1. SiO$_2$-covered Si(111), Si atom (bonded to 1 H at 1.47 Å and 3 O at 1.63 to 1.65 Å; 1.6 Å from the defect's centre; 2.6 Å into the amorphous SiO2 from the interface) at an O dangling bond (backed by one Si) (charge +1; 4.2 Å into the amorphous SiO2 from the interface) in a stack: r2SCAN ΔSCF on HSE06 geometries (remark: atoms' shifts narrowly missed their lab check; one small model of the interface; atoms move off their sites; the defect has rebonded away from its first site; a final state kept from drawing electrons into an empty level; the frozen core made Si's shifts 12% too large in test molecules; includes this model's interface dipole; not converged with the cell's size) binding-energy shift of the Si 2p photoemission line from its mean position in the defect-free Si interior 3.80 eV
2. SiO$_2$ on 4H-SiC(0001) and (000-1), Si atom (bonded to 3 O at 1.61 to 1.81 Å and 1 Si at 2.59 Å; 2.2 Å from the defect's centre; 2.0 Å into the amorphous SiO2 from the interface at the Si face (0001) of 4H-SiC) at an O vacancy with added 2 H (charge +2; 1.2 Å into the amorphous SiO2 from the interface at the Si face (0001) of 4H-SiC) in a stack: HSE06 ΔSCF (remark: atoms' shifts narrowly missed their lab check; one small model of the interface; the passivant doesn't stay bonded at the defect; the frozen core made Si's shifts 12% too large in test molecules) defect-induced shift in the Si 2p binding energy of the same atom 0.79 eV